Within r2SCAN with hybrid band edges, amorphous Y2O3 on GaN (remark: a learned potential made the glass) is found to have a hole barrier from GaN into Y2O3 of 0.878 eV.
Within r2SCAN with HSE06 band edges, a-HfO2 with a Tl overlayer (remark: a learned potential made the glass; doubtful) is found to have a Schottky barrier Φp of 4.05 eV.
Within r2SCAN with HSE06 band edges, a-HfO2 with a Mg3Ru overlayer (remark: a learned potential made the glass; doubtful) is found to have a Schottky barrier Φp of 4.65 eV.
a-ZrO2 with a Lu3Hf overlayer was studied in r2SCAN with HSE06 band edges (remark: a learned potential made the glass; doubtful), where its Schottky barrier Φp equals 4.33 eV.